Simulation summary

| Formula | Space group | Theory | Remark | Mean distance from the Au site to its 2 nearest neighbours [Å] |
|---|---|---|---|---|
| BaAuN | C2/c | r²SCAN | - | 2.082 |
| RbAuC2 | P42/mmc, no. 131 | HSE | doubtful: two programs disagree under PBEsol | 1.973 |